With r2SCAN ΔSCF on r2SCAN+rVV10 geometries, we obtain for a surface Ni atom (bonded to H and 5 Si, and to Si of the adsorbate; 0.2 Å above the adsorbate-free surface's top heavy atom) beside intact adsorbed SiH3 on clean NiSi(010) surface (indexed in Pnma with b as the shortest axis) (surface coverage 0.89 nm⁻²) (remark: its lab check passed, but had no case like this; the thin slab distorts; the surface is metastable, as it has a lower form; at best metastable, as a reacted form is lower) a ΔBE(Ni 2p3/2) vs. the substrate peak of -0.57 eV, a Ni 2p3/2 core-level shift excluding final-state screening, relative to the same line of the substrate of -0.38 eV and a Ni 2p3/2 core-level shift from the substrate line (final-state part only) of -0.19 eV.